Calculations on Rh substituting for As (Rh$_{\mathrm{As}}$) in As$_{2}$Se$_{3}$ (#12) (4i site, CN = 6 (Se), mean d = 2.68 Å) with HSE06 (remark: this charge state isn't settled) yield a d$_{min}$(Rh–Se), q = 0 of 2.46 Å, an off-center displacement of Rh (charge state 0) of 0.19 Å, a d$_{min}$(Rh–Se), q = -2 of 2.47 Å and an off-center displacement of Rh (charge state -2) of 0.25 Å.